First-principles data

Task: estimate the r²SCAN+SOC result for B2 CoSi ((001) biaxial strain, ε = -3%).
Answer: net magnetization 0.35 μB/atom

Task: estimate the HSE06 result for CrP2Se6 [R3, #146] ((0001) biaxial strain, ε = +1.5%).
Answer: net magnetization 0.22 μB/atom

Task: estimate the LDA result for Zr2TiCu3 [P4/mmm, #123].
Answer: net magnetization 0.00 μB/atom

Q: What does PBEsol+U give for RuCuC5N6O [I4mm, #107]?
A: The net magnetization is 0.07 μB/atom.

Q: What does r²SCAN give for Ba3Ce4O9 [R3, #146]?
A: The net magnetization is 0.25 μB/atom.

Task: estimate the MS-B86bl result for Pb2FeBiO6 [Fm-3m, #225] (constrained to the Ba2FeBiO6 lattice).
Answer: net magnetization 0.30 μB/atom

Task: estimate the TPSS result for Pb2RuTaO6 [P4/mmm].
Answer: net magnetization 0.10 μB/atom

Task: estimate the r²SCAN result for UOsGa5 [P4/mmm, #123] ((100) biaxial strain, ε = +3%).
Answer: net magnetization 0.00 μB/atom